Simulation summary

Within r²SCAN+rVV10, three-coordinated Si defect (2 × N, 1 × O neighbors) near the interface of Si(001) with Si$_4$O$_5$N$_2$ (1.9 Å into the amorphous Si4O5N2 from interface 1, total charge 0, reaction: Si• + HF → Si-F + H) (remark: one path at one site in one model; the bonds that change differ from those named; the released atom ends up bonded, not free; may include a change elsewhere in the stack; not checked against measurements) is found to have an energy of the reaction-path starting point relative to the neutral dangling bond and HF at infinite separation of -0.52 eV, a transition-state energy relative to the isolated neutral dangling bond and gas-phase HF of 0.46 eV and a total-energy change from separated reactants to separated products of -0.90 eV.
Within ωB97M-V//PBE0-D3(BJ), the gas-phase reaction TiBr(OMe)3 → TiBr(OMe)2 + OMe (remark: not checked against measurements; unsure, as CCSD(T) disagrees) is found to have a DH_298 (bond dissociation enthalpy) of 369.0 kJ mol⁻¹, a Gibbs free energy of reaction at 298 K and 1 bar of 312 kJ mol⁻¹, a Gibbs free energy of reaction at 500 K and 1 bar of 271 kJ mol⁻¹ and a Gibbs free energy of reaction at 700 K and 1 bar of 230 kJ mol⁻¹.
a 5-layer stack of MoS2 in AbA CaC BcB CaC AbA stacking (stacking order: bottom → top, anions: uppercase) was studied in r²SCAN+rVV10, where its perpendicular separation of neighbouring atomic planes across the gap between layers 1 and 2 from the bottom equals 3.102 Å, its perpendicular separation of neighbouring atomic planes across the gap between layers 2 and 3 from the bottom equals 3.094 Å, its perpendicular separation of neighbouring atomic planes across the gap between layers 3 and 4 from the bottom equals 3.094 Å and its perpendicular separation of neighbouring atomic planes across the gap between layers 4 and 5 from the bottom equals 3.102 Å.
Sr$_3$In$_4$Pb (space group Cmcm, no. 63) (r2SCAN-optimized geometry with lattice parameters a < b < c) was studied in DFT (PBEsol), where its ρ₀λ product along a (constant mean free path approximation) equals 44.6 ×10⁻¹⁶ Ω m², its product of bulk resistivity and electron mean free path for current along b, with constant mean free path equals 69.8 ×10⁻¹⁶ Ω m², its resistivity–mean free path product for transport along c, constant-λ approximation equals 81.3 ×10⁻¹⁶ Ω m² and its constant-mean-free-path ρλ (harmonic mean over the three principal axes) equals 61.2 ×10⁻¹⁶ Ω m².
CH2 adsorbed on Al-terminated RuAl(100) precovered with 5.6 CH3 per nm² (1.07 nm² cell) was studied in optB88-vdW//rev-vdW-DF2 (remark: the same calculation in rev-vdW-DF2 missed its lab check on clean surfaces), where its formation energy ΔE$_f$ with respect to gaseous CH$_4$ and H$_2$ equals 1.33 eV and its E$_{ads}$ − E$_{ads}$(clean surface), positive if weaker equals 0.36 eV.
Within r²SCAN+rVV10, Sn(NMe2)4 adsorbed on bare amorphous InGaZnO4 (adsorbed without dissociation, 0.86/nm²) (remark: one small patch, and a learned potential made the glass) is found to have an E$_{def}$,surf of 1.64 eV, a ΔE$_{def}$ of the adsorbate of 3.23 eV, an adsorbate-slab interaction energy, excluding deformation energies of -8.88 eV and an E$_{ads}$,nl (nonlocal dispersion part of the adsorption energy) of -1.09 eV.
Within DFT (PBEsol), the band of the Mo-Cl stretch of Cl bonded to Mo and Ru (mixed with the Ru-Cl stretch of Cl bonded to Mo and Ru; one mode per cell) at the reacting site after the step MoO2Cl2 → MoOCl2* + O* on pristine Ru(0001) slab (1.0 nm² surface cell) (remark: such values missed their lab check in r2SCAN+rVV10; the product may have lower forms) is found to have an ω$_{harm}$ of 321 cm-1.
Within r²SCAN+rVV10, t-ZrO$_2$ (space group P42/nmc) with 3.12% Sn on cation sites and 1.56% uncompensated V_O per O site (zero external stress, random alloy modelled by one Zr$_{31}$SnO$_{63}$ SQS) is found to have an average volume per cation of 33.64 Å^3.
the reaction cyclo[CH2CH2CH2CH2CH2CH]* → cyclo[CH2CH2CH2CH2CHCH]* + H* on Mo(111) was studied in rev-vdW-DF2 (remark: not checked against measurements), where its reaction energy relative to isolated adsorbed species, without coadsorbate interactions equals -0.42 eV.
calcium-doped Hf$_{0.5}$Zr$_{0.5}$O$_2$ in the polar Pca2_1 phase, Ca on 3.12% of cation sites with compensating V_O on 1.56% of O sites (0% biaxial strain relative to the polar phase's (001) plane, lowest-energy orientation for this phase, one Zr$_{16}$Hf$_{15}$CaO$_{63}$ SQS cell) was studied in DFT (r2SCAN) (remark: not checked against measurements), where its calculated bandgap (counting any defect levels) equals 4.03 eV.
an unsaturated bond on Ge coordinated by three O atoms close to where nitrided GeO$_2$ meets the Ge(001) surface (at a depth of 5.1 Å in amorphous GeO$_2$ from interface 1) was studied in hybrid DFT (HSE06) (remark: one site in one model; the defect moves or rebonds away from this site; this method missed its lab check; includes rebonding), where its configuration-coordinate difference ΔQ between the +1 and 0 charge states equals 20.4 amu^½ Å.
Within hybrid DFT (HSE06), the La-H pair ($\mathrm{La_{Hf}}$–$\mathrm{H_{i}}$) in m-HfO$_2$ (spin state with total moment 0 μB for defect charge 0 and 1 μB for defect charge -1) (remark: one charge is never the lowest (negative U); from an extrapolated curve; such barriers missed their lab check, and real ones can be far lower) is found to have a classical electron-capture energy barrier from the crossing of the configuration-coordinate curves, initial charge 0 of 0.14 eV and a non-radiative electron-capture barrier by Marcus theory, starting from charge state 0 of 0.15 eV.